DFT results

Formula & Symmetry & System & Functional & Remark & Result \\
\hline
Y8Ru3Pt21 & Fm-3m & - & DFT-r2SCAN & the magnetic order is undecided & maximum local moment m$_{max}$ 0.40 μ_B; saturation magnetization 0.03 T; modulus of the electron spin polarization P(E$_F$) 5 %; energy by which FM order is favored over the best competing order 0.0 meV per magnetic atom \\
Zr$_6$ON$_2$(011) slab & Pnnm & - & DFT-r2SCAN & - & surface formation energy 1.9 J/m^2 \\
Ca2MgTeO6 & P-1 & (01-1) surface & DFT-r2SCAN & may be polar & surface formation energy 1.9 J/m^2 \\
rhenium telluride (ReTe$_2$) & P-1 & - & rev-vdW-DF2 & - & elongation of the crystal's equilibrium form 1.42; flatness of the equilibrium crystal shape 3.71; relative area of the most exposed facet family in the Wulff construction 63 %; Wulff-shape surface energy Σγ_hkl A$_{hkl}$/ΣA_hkl 0.36 J/m^2; nanoparticle formation energy (size 5 nm) 0.058 eV/atom; ECS sphericity 0.65 \\
Cu2Al2W3MoO16 & P1 & - & DFT-HSE06 & - & V/N 11 Å³/atom \\
BaGe$_4$O$_9$ & P321 & V$_\text{O}^{×}$ defect & DFT-r2SCAN & - & vacancy-induced change in total magnetic moment 0.00 μ_B \\
lead germanide (PbGe$_{51}$) & P1 & (-111) surface plane & DFT-r2SCAN & - & surface formation energy 1.0 J/m^2 \\
GaSiTe & R-3m & - & r2SCAN+D4 & - & shear modulus μ 20 GPa; E 51 GPa \\